DFT results

Mg3CdO4 (Pm-3m) by revTPSS (remark: doubtful: it includes the strain energy of another functional's geometry) → energy of mixing from MgO and CdO in the Fm-3m structure 134.0 meV/atom